{"formula": "TiPt6Pd", "sg": "P4/mmm", "xc": "r2SCAN", "remark": "without LO-TO splitting", "maximum zone-center phonon frequency (no LO-TO splitting) [cm^-1]": 197}